formula  symmetry  theory  result
orthorhombic Cs2 Ga1 Li3 O4  Ibam  HSE06  theoretical least direct gap 5.54 eV
monoclinic Hf5 N3 Sc1  C2/m  r2SCAN  bulk modulus 190 GPa